Computed values

non-SCC DFTB (tight binding) run on O2Si [P3_221, #154], at 9 GPa finished: ΔH relative to P3121 = 0.000 meV/atom